Calculated properties

1. C20H22O6 (C2): r²SCAN+rVV10 hole effective mass along [010] 42 m₀
2. Li6NClF2 (C2/m): DFT (r2SCAN) electron band mass 0.54 m₀